DFT results

Q: What does DFT-PBEsol give for Ti substituting for Si at the asymmetric 82° grain boundary (-1 3 -2)/(-1 0 1) in C54 TiSi2 (lowest arrangement found, 4.97 antisite atoms per nm², with a the shortest axis and c the longest) (remark: not checked against measurements; a lower structure may exist)?
A: The mean energy of segregation per antisite defect from a substitutional lattice site in bulk TiSi2 (negative if exothermic) is -1.28 eV.